Relaxed structures from a DFT study of the gas-phase silylation MoOCl3 + SiH2Cl2 → MoO(SiHCl2)Cl2 + HCl

They can include metastable forms and fragments. Learned potentials proposed many of the starting structures.

A free molecule (4 Cl, 1 H, 1 Mo, 1 O and 1 Si atoms, doublet), relaxed in ωB97X-D3(BJ):
8
pbc="F F F"
Mo 0.5 -0.351 -1.27
Cl -0.436 1.448 -2.242
Cl -0.488 -2.373 -1.269
Cl 0.552 1.989 1.574
Si -0.209 0.174 1.046
H 0.228 -0.826 2.039
Cl -2.248 0.25 1.035
O 2.101 -0.31 -0.912

The products' complex (5 Cl, 2 H, 1 Mo, 1 O and 1 Si atoms, doublet), relaxed in ωB97X-D3(BJ):
10
pbc="F F F"
Mo 0.429 0.607 -0.32
Cl 0.383 3.24 0.432
Cl 1.861 0.368 1.44
Cl -1.836 0.933 -0.469
O 1.16 0.407 -1.77
Cl -1.1 -1.94 1.826
Si -0.05 -1.805 0.074
H 1.16 -2.642 0.197
H -0.832 3.413 0.036
Cl -1.175 -2.579 -1.446
